According to r2SCAN+rVV10, a Pca2_1 HfO$_{2}$(001) ferroelectric capacitor with RuAl(110) top and bottom electrodes in short circuit (8 cation layers thick, CsCl-type RuAl strained to match the film, single domain with abrupt interfaces, polarization relative to cubic fluorite, layers numbered along the polarization direction) (remark: not checked against measurements) has a layer-averaged cation Bader charge (cation layer 1) of 2.48 e, a layer-averaged cation Bader charge (cation layer 2) of 2.65 e, a layer-averaged cation Bader charge (cation layer 3) of 2.65 e, a layer-averaged cation Bader charge (cation layer 4) of 2.65 e, a layer-averaged cation Bader charge (cation layer 5) of 2.66 e and a layer-averaged cation Bader charge (cation layer 6) of 2.66 e.
According to r2SCAN+rVV10, a tetragonal PbTiO$_{3}$(001) thin film (space group P4mm) with chromium (001) top and bottom electrodes shorted together (17 cation planes thick, ending in TiO2, bcc Cr strained to fit the film, abrupt single-domain model, planes counted from the interface that the polarization points away from) (remark: not checked against measurements) has a layer-averaged cation Bader charge (cation layer 1) of 2.16 e, a layer-averaged cation Bader charge (cation layer 2) of 1.43 e, a layer-averaged cation Bader charge (cation layer 3) of 2.30 e, a layer-averaged cation Bader charge (cation layer 4) of 1.43 e, a layer-averaged cation Bader charge (cation layer 5) of 2.30 e and a layer-averaged cation Bader charge (cation layer 6) of 1.43 e.
According to r2SCAN+rVV10, a shorted metal-ferroelectric-metal structure of Pca2_1 Hf$_{0.5}$Zr$_{0.5}$O$_{2}$(001) with W(110) as top and bottom electrodes (8 cation planes thick, ordered alloy, bcc W strained to fit the film, abrupt single-domain model, polarization counted from cubic fluorite, with 1 O added for each outermost cation at its top interface, polarized toward the top interface, planes counted from the interface that the polarization points away from) (remark: not checked against measurements) has a layer-averaged cation Bader charge (cation layer 1) of 2.43 e, a layer-averaged cation Bader charge (cation layer 2) of 2.67 e, a layer-averaged cation Bader charge (cation layer 3) of 2.67 e, a layer-averaged cation Bader charge (cation layer 4) of 2.67 e, a layer-averaged cation Bader charge (cation layer 5) of 2.67 e and a layer-averaged cation Bader charge (cation layer 6) of 2.67 e.
At the r2SCAN+rVV10 level, a shorted metal-ferroelectric-metal structure of Pca2_1 Hf$_{0.5}$Zr$_{0.5}$O$_{2}$(001) with Mo(110) as top and bottom electrodes (8 cation planes thick, ordered alloy, bcc Mo strained to fit the film, abrupt single-domain model, polarization counted from cubic fluorite, with W in place of all the outermost cations and 1 O added for each outermost cation at its top interface, polarized away from the top interface, planes counted from the interface that the polarization points away from) (remark: not checked against measurements; the film became distorted at an interface) shows a layer-averaged cation Bader charge (cation layer 1) of 2.42 e, a layer-averaged cation Bader charge (cation layer 2) of 2.68 e, a layer-averaged cation Bader charge (cation layer 3) of 2.67 e, a layer-averaged cation Bader charge (cation layer 4) of 2.67 e, a layer-averaged cation Bader charge (cation layer 5) of 2.67 e and a layer-averaged cation Bader charge (cation layer 6) of 2.67 e.
According to r2SCAN+rVV10, a wurtzite-structured Al$_{0.67}$Sc$_{0.33}$N(0001) thin film with ruthenium (0001) top and bottom electrodes shorted together (8 cation planes thick, ordered alloy with zigzag chains of the rarer cation, hcp Ru strained to fit the film, abrupt single-domain model, planes counted from the interface that the polarization points away from) (remark: not checked against measurements) has a layer-averaged cation Bader charge (cation layer 1) of 2.20 e, a layer-averaged cation Bader charge (cation layer 2) of 2.23 e, a layer-averaged cation Bader charge (cation layer 3) of 2.23 e, a layer-averaged cation Bader charge (cation layer 4) of 2.23 e, a layer-averaged cation Bader charge (cation layer 5) of 2.23 e and a layer-averaged cation Bader charge (cation layer 6) of 2.23 e.
At the r2SCAN+rVV10 level, a shorted metal-ferroelectric-metal structure of Pca2_1 Hf$_{0.5}$Zr$_{0.5}$O$_{2}$(001) with Al(111) as top and bottom electrodes (thickness: 8 cation planes, alloy: ordered, electrodes: fcc Al strained to the film, model: abrupt single-domain, P reference: cubic fluorite, plane numbering: along P) (remark: not checked against measurements; the electrode is strained by up to 6.9%) shows a layer-averaged cation Bader charge (cation layer 1) of 2.60 e, a layer-averaged cation Bader charge (cation layer 2) of 2.67 e, a layer-averaged cation Bader charge (cation layer 3) of 2.67 e, a layer-averaged cation Bader charge (cation layer 4) of 2.67 e, a layer-averaged cation Bader charge (cation layer 5) of 2.67 e and a layer-averaged cation Bader charge (cation layer 6) of 2.67 e.
According to r2SCAN+rVV10, FE KNbO$_{3}$ (tetragonal, P4mm, (001) orientation) contacted on both sides by TiN(001) electrodes shorted together (17 cation planes thick, ending in NbO2, rock-salt TiN strained to fit the film, abrupt single-domain model, planes counted from the interface that the polarization points away from) (remark: not checked against measurements; the electrode is strained by up to 6.0%) has a layer-averaged cation Bader charge (cation layer 1) of 2.64 e, a layer-averaged cation Bader charge (cation layer 2) of 0.84 e, a layer-averaged cation Bader charge (cation layer 3) of 2.81 e, a layer-averaged cation Bader charge (cation layer 4) of 0.83 e, a layer-averaged cation Bader charge (cation layer 5) of 2.83 e and a layer-averaged cation Bader charge (cation layer 6) of 0.83 e.
At the r2SCAN+rVV10 level, a short-circuited Pt(111)/wurtzite Al$_{0.67}$Sc$_{0.33}$N(0001)/Pt(111) capacitor (8 cation planes thick, ordered alloy with zigzag chains of the rarer cation, at +2% biaxial strain, fcc Pt strained to fit the film, abrupt single-domain model, planes counted from the interface that the polarization points away from) (remark: not checked against measurements) shows a layer-averaged cation Bader charge (cation layer 1) of 2.23 e, a layer-averaged cation Bader charge (cation layer 2) of 2.23 e, a layer-averaged cation Bader charge (cation layer 3) of 2.23 e, a layer-averaged cation Bader charge (cation layer 4) of 2.23 e, a layer-averaged cation Bader charge (cation layer 5) of 2.23 e and a layer-averaged cation Bader charge (cation layer 6) of 2.23 e.
At the r2SCAN+rVV10 level, an MFM capacitor of P4mm-phase BaTiO$_{3}$ (001) with its O-terminated RuO$_{2}$(110) top and bottom electrodes shorted (11 cation planes thick, ending in TiO2, rutile RuO2 strained to fit the film, abrupt single-domain model, planes counted from the interface that the polarization points away from) (remark: not checked against measurements) shows a layer-averaged cation Bader charge (cation layer 1) of 2.24 e, a layer-averaged cation Bader charge (cation layer 2) of 1.56 e, a layer-averaged cation Bader charge (cation layer 3) of 2.27 e, a layer-averaged cation Bader charge (cation layer 4) of 1.56 e, a layer-averaged cation Bader charge (cation layer 5) of 2.28 e and a layer-averaged cation Bader charge (cation layer 6) of 1.56 e.
At the r2SCAN+rVV10 level, a Pca2_1 Hf$_{0.5}$Zr$_{0.5}$O$_{2}$(001) ferroelectric capacitor with RuAl(110) top and bottom electrodes in short circuit (4 cation planes thick, ordered alloy, CsCl-type RuAl strained to fit the film, abrupt single-domain model, polarization counted from cubic fluorite, planes counted from the interface that the polarization points away from) (remark: not checked against measurements) shows a layer-averaged cation Bader charge (cation layer 1) of 2.50 e, a layer-averaged cation Bader charge (cation layer 2) of 2.67 e, a layer-averaged cation Bader charge (cation layer 3) of 2.66 e and a layer-averaged cation Bader charge (cation layer 4) of 2.34 e.
At the r2SCAN+rVV10 level, a shorted capacitor of tetragonal (P4mm) BaTiO3 (001) between RuO2-ended SrRuO3(001) electrodes (17 cation planes thick, ending in BaO, cubic perovskite SrRuO3 strained to fit the film, abrupt single-domain model, with Pb in place of all the outermost cations at its top interface, polarized toward the top interface, planes counted from the interface that the polarization points away from) (remark: not checked against measurements) shows a layer-averaged cation Bader charge (cation layer 1) of 1.57 e, a layer-averaged cation Bader charge (cation layer 2) of 2.29 e, a layer-averaged cation Bader charge (cation layer 3) of 1.56 e, a layer-averaged cation Bader charge (cation layer 4) of 2.30 e, a layer-averaged cation Bader charge (cation layer 5) of 1.56 e and a layer-averaged cation Bader charge (cation layer 6) of 2.30 e.
According to r2SCAN+rVV10, a shorted capacitor of (0001)-oriented wurtzite-type Al$_{0.67}$Sc$_{0.33}$N with (001)-oriented, SrO-terminated SrNbO$_{3}$ electrodes (8 cation planes thick, ordered alloy with zigzag chains of the rarer cation, cubic perovskite SrNbO3 strained to fit the film, abrupt single-domain model, planes counted from the interface that the polarization points away from) (remark: not checked against measurements; an electrode reconstructed) has a layer-averaged cation Bader charge (cation layer 1) of 2.20 e, a layer-averaged cation Bader charge (cation layer 2) of 2.23 e, a layer-averaged cation Bader charge (cation layer 3) of 2.23 e, a layer-averaged cation Bader charge (cation layer 4) of 2.23 e, a layer-averaged cation Bader charge (cation layer 5) of 2.22 e and a layer-averaged cation Bader charge (cation layer 6) of 2.22 e.
At the r2SCAN+rVV10 level, a ferroelectric Pca2_1 HfO$_{2}$(001) film sandwiched between Nb-terminated NbN(111) electrodes under short-circuit conditions (8 cation layers thick, rock-salt NbN strained to match the film, abrupt interfaces, single domain, polarization referenced to cubic fluorite, layers numbered from the interface the polarization points away from) (remark: not checked against measurements) shows a layer-averaged cation Bader charge (cation layer 1) of 2.32 e, a layer-averaged cation Bader charge (cation layer 2) of 2.65 e, a layer-averaged cation Bader charge (cation layer 3) of 2.65 e, a layer-averaged cation Bader charge (cation layer 4) of 2.65 e, a layer-averaged cation Bader charge (cation layer 5) of 2.65 e and a layer-averaged cation Bader charge (cation layer 6) of 2.65 e.
At the r2SCAN+rVV10 level, a shorted capacitor of polar (Pca21) Hf0.5Zr0.5O2 (001) between Ir(110) electrodes (8 cation planes thick, ordered alloy, fcc Ir strained to fit the film, abrupt single-domain model, polarization counted from cubic fluorite, planes counted from the interface that the polarization points away from) (remark: not checked against measurements) shows a layer-averaged cation Bader charge (cation layer 1) of 2.60 e, a layer-averaged cation Bader charge (cation layer 2) of 2.67 e, a layer-averaged cation Bader charge (cation layer 3) of 2.67 e, a layer-averaged cation Bader charge (cation layer 4) of 2.67 e, a layer-averaged cation Bader charge (cation layer 5) of 2.67 e and a layer-averaged cation Bader charge (cation layer 6) of 2.67 e.
At the r2SCAN+rVV10 level, a polar orthorhombic HfO$_{2}$(111) thin film (space group Pca2_1) with vanadium-terminated VN(111) top and bottom electrodes shorted together (6 cation layers thick, rock-salt VN strained to match the film, abrupt interfaces, single domain, polarization referenced to cubic fluorite, layers numbered from the interface the polarization points away from) (remark: not checked against measurements; the electrode is strained by up to 7.3%; an electrode reconstructed) shows a layer-averaged cation Bader charge (cation layer 1) of 2.42 e, a layer-averaged cation Bader charge (cation layer 2) of 2.66 e, a layer-averaged cation Bader charge (cation layer 3) of 2.66 e, a layer-averaged cation Bader charge (cation layer 4) of 2.66 e, a layer-averaged cation Bader charge (cation layer 5) of 2.66 e and a layer-averaged cation Bader charge (cation layer 6) of 2.30 e.
According to r2SCAN+rVV10, a ferroelectric Pca2_1 Hf$_{0.5}$Zr$_{0.5}$O$_{2}$(001) film sandwiched between Ti-terminated TiN(111) electrodes under short-circuit conditions (8 cation planes thick, ordered alloy, rock-salt TiN strained to fit the film, abrupt single-domain model, polarization counted from cubic fluorite, with 1/6 O removed for each outermost cation at its top interface, polarized away from the top interface, planes counted from the interface that the polarization points away from) (remark: not checked against measurements; the film became distorted at an interface) has a layer-averaged cation Bader charge (cation layer 1) of 2.11 e, a layer-averaged cation Bader charge (cation layer 2) of 2.67 e, a layer-averaged cation Bader charge (cation layer 3) of 2.67 e, a layer-averaged cation Bader charge (cation layer 4) of 2.67 e, a layer-averaged cation Bader charge (cation layer 5) of 2.67 e and a layer-averaged cation Bader charge (cation layer 6) of 2.63 e.